Simulation summary

Formula	Case	Functional	Remark	Gain of s electrons in the atom's sphere (relative to the same atom without the defect)
Ga-Zn-O in the amorphous phase (Ga:Zn at. ratio 1:1)	Ga atom (with a share of the trapped electrons; neighbours O at 1.85, 1.99 and 2.05 Å; nearest metal Zn at 2.36 Å; 2.46 Å from the defect) at interstitial H (charge -1; as a hydroxyl; nearest metals Ga at 2.5 Å, Ga at 2.6 Å, Zn at 2.6 Å, Zn at 2.9 Å and Zn at 3.4 Å)	DFT-r2SCAN	a learned potential made the glass; metals trap two of the electrons; includes a lasting rearrangement of the glass	0.13
In-Zn-O in the amorphous phase (In:Zn at. ratio 1:2)	Zn atom (with a share of the trapped electrons; neighbours O at 1.92, 2.03 and 2.09 Å; nearest metal Zn at 2.58 Å; 1.6 Å from the defect) at an O vacancy (charge 0; the missing O was bonded to 3 In and 2 Zn; nearest metals Zn at 1.6 Å, In at 1.9 Å, In at 2.4 Å, Zn at 2.4 Å and In at 2.7 Å)	DFT-r2SCAN	a learned potential made the glass; includes a lasting rearrangement of the glass	0.07
amorphous In-Ga-Zn-O (In:Ga:Zn = 1:3:6)	In atom (with a share of the trapped electrons; neighbours O at 2.14, 2.16 and 2.26 Å; nearest metal Zn at 2.56 Å; 3.63 Å from the defect) at interstitial H (charge -1; as a hydroxyl; nearest metals Zn at 2.3 Å, Zn at 2.4 Å, Ga at 2.6 Å, Zn at 2.6 Å and In at 3.0 Å)	DFT-r2SCAN	a learned potential made the glass; metals trap two of the electrons, and in HSE06 such forms are almost never as stable as charge +1; includes a lasting rearrangement of the glass	0.21
amorphous Ga-Zn oxide (Ga:Zn = 5:1)	Zn atom (with a share of the trapped electrons; neighbours O at 1.91, 1.99 and 2.16 Å; nearest metal Ga at 2.34 Å; 2.56 Å from the defect) at interstitial H (charge -1; as a hydroxyl; nearest metals Zn at 2.5 Å, Ga at 2.5 Å, Zn at 2.6 Å, Ga at 2.8 Å and Ga at 3.0 Å)	DFT-r2SCAN	a learned potential made the glass; metals trap two of the electrons	0.11
amorphous In-Ga-Zn-O (In:Ga:Zn = 1:1:2)	Ga atom (with a share of the trapped electrons; neighbours O at 1.84, 1.98 and 1.98 Å; nearest metal Ga at 2.48 Å; 1.42 Å from the defect) at an O vacancy with one H 2.1 Å away (charge -1; as H on metal; the missing O was bonded to 2 Ga and 1 Zn; the metals nearest to the vacant site are Ga at 1.4 Å, Ga at 1.4 Å, Zn at 2.1 Å, In at 3.1 Å and Zn at 3.1 Å)	DFT-r2SCAN	a learned potential made the glass; metals trap two of the electrons, and in HSE06 such forms are almost never as stable as charge +1	0.12
amorphous In-Ga-Zn oxide (In:Ga:Zn = 2:3:1)	Ga atom (with a share of the trapped electrons; neighbours O at 1.84, 1.90 and 1.91 Å; nearest metal Ga at 2.43 Å; 4.59 Å from the defect) at an O vacancy holding one H (charge -1; as H on metal; the missing O was bonded to 2 In and 1 Ga; nearest metals In at 1.6 Å, Ga at 2.4 Å, In at 2.4 Å, Ga at 2.8 Å and Zn at 3.1 Å)	DFT-r2SCAN	a learned potential made the glass; metals trap two of the electrons, and in HSE06 such forms are almost never as stable as charge +1	0.12
amorphous In-Ga-Zn-O (In:Ga:Zn = 2:1:3)	Ga atom (with a share of the trapped electrons; neighbours O at 1.84, 1.87 and 1.90 Å; nearest metal Zn at 2.45 Å; 2.87 Å from the defect) at an O vacancy holding one H (charge -1; as H on metal; the missing O was bonded to 2 In and 2 Zn; nearest metals In at 2.2 Å, In at 2.3 Å, Zn at 2.4 Å, Ga at 2.9 Å and Zn at 3.0 Å)	DFT-r2SCAN	a learned potential made the glass; it may ionize in a larger cell; metals trap two of the electrons, and in HSE06 such forms are almost never as stable as charge +1	0.10
In-Zn-O in the amorphous phase (In:Zn at. ratio 5:1)	Zn atom (with a share of the trapped electrons; neighbours O at 1.94, 1.97 and 2.01 Å; nearest metal In at 2.88 Å; 4.53 Å from the defect) at interstitial H (charge -1; as a hydroxyl; nearest metals Zn at 2.5 Å, In at 2.7 Å, In at 2.9 Å, In at 2.9 Å and In at 3.1 Å)	DFT-r2SCAN	a learned potential made the glass; it may ionize in a larger cell; metals trap two of the electrons, and in HSE06 such forms are almost never as stable as charge +1; includes a lasting rearrangement of the glass	0.05